- B diffusion along the coincidence interface of Mo(110) with Si-terminated 3C-SiC(111), 6:5 coincidence cell, rotation angle 19.5°, SiC strained by 2.3% and 0.2%: DFT-r2SCAN (remark: this method missed its lab check; an idealized interface; some host atoms leave their sites in the lowest form) energy penalty for interstitial occupancy by B relative to its most stable state there 0.00 eV